According to r2SCAN+U, NpLi2KBr6 (R3, no. 146) has a band centre from the valence band top (filled shells, Br 4p) of -2.30 eV.

At the r2SCAN+U level, VNpCsBr6 (P312, no. 149) shows a band centre from the valence band top (filled shells, V 3d) of -0.78 eV, an electrons per atom (filled shells, Br 4p) of 5.5 and a band centre from the valence band top (filled shells, Br 4p) of -2.66 eV.

At the r2SCAN+rVV10 level, CeBaRb2S4 (Imma, no. 74) shows a band centre from the valence band top (filled shells, Ce 4f) of -0.68 eV, an electrons per atom (filled shells, S 3p) of 5.0 and a band centre from the valence band top (filled shells, S 3p) of -1.12 eV.

At the r2SCAN+rVV10 level, TlNa2K3Cl6 (C2/m, no. 12) shows a band centre from the valence band top (filled shells, Cl 3p) of -1.70 eV.

According to r2SCAN+rVV10, PtTl2Br4Cl2 (C2/m, no. 12) has a band centre from the valence band top (filled shells, Br 4p) of -1.75 eV, an electrons per atom (filled shells, Cl 3p) of 5.4 and a band centre from the valence band top (filled shells, Cl 3p) of -2.13 eV.

At the r2SCAN+rVV10 level, NbK7As4 (Pmn2_1, no. 31) shows a band centre from the valence band top (filled shells, As 4p) of -1.05 eV.

According to r2SCAN+rVV10, AuYBaSe3 (C2/m, no. 12) has a band centre from the valence band top (filled shells, Se 4p) of -2.76 eV.

At the r2SCAN+rVV10 level, Ag2TeSe2S (Cc, no. 9) shows a band centre from the valence band top (filled shells, Se 4p) of -3.08 eV, an electrons per atom (filled shells, S 3p) of 4.7 and a band centre from the valence band top (filled shells, S 3p) of -3.40 eV.

According to r2SCAN+rVV10, Rb6AlAs3 (P21/m) has a band centre from the valence band top (filled shells, As 4p) of -1.08 eV.

At the r2SCAN+rVV10 level, RbCuPaSe3 (Cmcm) shows a band centre from the valence band top (filled shells, Pa 5f) of -1.03 eV, an electrons per atom (filled shells, Se 4p) of 4.6 and a band centre from the valence band top (filled shells, Se 4p) of -3.50 eV.

At the r2SCAN level, Li4SnSb2 (R-3m) shows a band centre from the valence band top (filled shells, Sb 5p) of -1.97 eV.

According to r2SCAN+U+rVV10, TlBaCrCl6 (P-31c) has a band centre from the valence band top (filled shells, Cr 3d) of -2.39 eV, an electrons per atom (filled shells, Cl 3p) of 5.6 and a band centre from the valence band top (filled shells, Cl 3p) of -2.08 eV.

According to r2SCAN+rVV10, KTlAgI3 (P21/m) has a band centre from the valence band top (filled shells, Ag 4d) of -2.89 eV, an electrons per atom (filled shells, I 5p) of 5.5 and a band centre from the valence band top (filled shells, I 5p) of -1.27 eV.

According to r2SCAN+rVV10, BeCeRbSe3 (P2_1/m, no. 11) has a band centre from the valence band top (filled shells, Se 4p) of -3.03 eV.

At the r2SCAN+rVV10 level, AlAg3Te3 (P2_1/c, no. 14) shows a band centre from the valence band top (filled shells, Te 5p) of -2.56 eV.

According to r2SCAN+rVV10, AgCeSrSe3 (Cmcm, no. 63) has a band centre from the valence band top (filled shells, Se 4p) of -2.96 eV.